DFT results

We ran hybrid DFT (HSE06) on La on Zr's site next to Ta on Zr's site in monoclinic ZrO2 [P21/c] (charge -1, spin 1/2, about C1 symmetry, nucleus: Zr with 7 O at 2.05 to 2.27 Å, 3.41 Å from the atom with the most spin) (remark: hardly checked against measurements for such a metal; the isotropic part lacks core polarization) and found that its anisotropic component (A∥ − A_iso)/2 of the ⁹¹Zr hyperfine tensor is 0.59 MHz.